First-principles data

[DFT (r2SCAN)] 3C-SiC (F-43m), complex formed by a B atom occupying a Si lattice site and a P atom occupying a Si lattice site, charge-state-specific ground-state geometry (remark: not checked against measurements): lowest eigenvalue of the elastic dipole tensor in charge state 0 (positive for lattice expansion) = -12.8 eV, P2 (q = 0), elastic dipole tensor eigenvalue with P1 ≤ P2 ≤ P3 (positive for expansion) = -12.7 eV, largest eigenvalue of the defect force-dipole tensor at charge 0 (positive when the defect expands the lattice) = -12.0 eV
[DD-r2SCAN] baddeleyite-type HfO2, Fe atom occupying a Hf lattice site, charge-state-specific ground-state geometry (remark: the supercell may bias an open shell's anisotropy; not checked against measurements): algebraically smallest eigenvalue of Pij, the elastic dipole tensor, in the -2 charge state with EF at the valence-band edge (positive if the crystal expands) = -0.4 eV, middle principal elastic dipole moment at charge -2, Fermi level at VBM (sign convention: positive expands the crystal) = 2.1 eV, largest principal value of the elastic dipole tensor in charge state -2 with the Fermi level at the VBM (positive for lattice expansion) = 10.1 eV